## am-InGaZnO4, O atom (bonded to 2 In and 1 Zn; to 2 In and 1 Ga without the defect; 1.48 Å from the defect) at interstitial H (charge +1; as a hydroxyl; nearest metals Ga at 2.3 Å, Zn at 2.6 Å, In at 2.8 Å, In at 2.9 Å and In at 3.0 Å)
LAK on r2SCAN geometries results
remark: such values missed their lab check; a learned potential made the glass; includes a lasting rearrangement of the glass
NQCC C_Q for ¹⁷O: 3.90 MHz

## amorphous In-Ga-Zn oxide (In:Ga:Zn = 1:1:2), In atom (bonded to 6 O; 3.15 Å from the defect) at an O vacancy holding one H (charge -1; as H on metal; the missing O was bonded to 1 In, 1 Ga and 2 Zn; nearest metals In at 1.7 Å, In at 2.1 Å, Zn at 2.2 Å, Ga at 2.7 Å and Zn at 3.2 Å)
r2SCAN results
remark: not checked against measurements; a learned potential made the glass; metals trap two of the electrons, and in HSE06 such forms are almost never as stable as charge +1; includes a lasting rearrangement of the glass; without the cell's charged background, about 0.2 eV higher per unit of positive charge; with the core hole its sign may differ
In 1s binding energy shift without final-state effects, relative to the In average in the defect-free film: 0.24 eV
initial-state In 1s core-level shift (CLS) from the same atom's binding energy in the pristine structure: 0.41 eV

## Si-I, substitutional Cd (Cd(Si)), charge -1, spin 1/2, about Cs symmetry, nucleus: Si with 4 Si at 2.36 Å, 5.84 Å from the atom with the most spin, mean of 2 alike
r2SCAN on HSE06 geometries results
remark: sensitive to the k-mesh
spin density integrated over the atom's Voronoi cell: 0.014 electrons

## cleavage of the ZrClBr2–Cl bond in gas-phase ZrCl2Br2
r2SCAN-D4//ωB97X-D3(BJ) results
remark: not checked against measurements
bond dissociation energy at 0 K: 4.93 eV

## orthorhombic (Pca2_1) ZrO2(001) ferroelectric capacitor with Mo(110) electrodes at zero bias, film thickness 8 cation planes, BCC Mo electrodes strained to the film, sharp interfaces, single domain, cubic fluorite reference for P
LDA on r2SCAN+rVV10 geometries results
remark: the same calculation in r2SCAN+rVV10 missed its lab check; includes any change in the interface's bonding
n-type SBH difference between polarization states (away from minus toward the electrode): 0.20 eV

## amorphous In-Zn oxide (In:Zn = 1:1), O atom (neighbours In at 2.10 Å (which has 5 O), Zn at 2.11 Å (4 O), In at 2.17 Å (6 O), In at 2.25 Å (5 O); 2.44 Å from the defect) at an O vacancy holding two H (charge +1; as two H on metals; the missing O was bonded to 2 In and 1 Zn; nearest metals Zn at 1.8 Å, In at 2.1 Å, In at 2.2 Å, In at 3.2 Å and In at 3.4 Å)
LAK on r2SCAN geometries results
remark: a learned potential made the glass; the structure isn't a minimum in HSE06; this form is never the stable one in HSE06
isotropic hyperfine interaction constant of the ¹⁷O nucleus: -17.0 MHz
smallest-magnitude principal component of the oxygen-17 hyperfine interaction: -5.4 MHz
¹⁷O hyperfine coupling A_yy (intermediate-magnitude principal value): -5.6 MHz
¹⁷O HFC tensor principal value of greatest magnitude: -39.8 MHz

## reaction Cu(P(CH3)3)(Cp)* + O* → Cu(cyclo[CCHCHCHCH])(P(CH3)3)* + OH* on Cu(111)
optB88-vdW//rev-vdW-DF2 results
remark: the same calculation in rev-vdW-DF2 missed its lab check; a lower minimum lies just before the saddle
transition-state energy relative to the separately adsorbed reactants: 0.35 eV

## gas-phase reaction HfCpCl3 + Si(CH3)(OSiH3)3 → Hf(CH3)Cl3 + Si(OSiH3)3(cyclo[CHCHCHCHCH]), second reactant: a molecular model of a methyl; surface modeled: a low-k organosilicate
transition-state theory with Eckart tunneling on PBE0-D3(BJ)//ωB97X-D3(BJ) results
remark: not checked against measurements; another of the model's groups binds in the highest saddle, which may lie too low; part of the path wasn't followed, so the barrier may be higher
base-10 logarithm of the limiting high-pressure rate constant k_∞ in cm³ molecule⁻¹ s⁻¹ at 100 °C: -49.9
base-10 logarithm of the limiting high-pressure rate constant k_∞ in cm³ molecule⁻¹ s⁻¹ at 200 °C: -43.1
base-10 logarithm of the limiting high-pressure rate constant k_∞ in cm³ molecule⁻¹ s⁻¹ at 300 °C: -38.6
base-10 logarithm of the limiting high-pressure rate constant k_∞ in cm³ molecule⁻¹ s⁻¹ at 400 °C: -35.4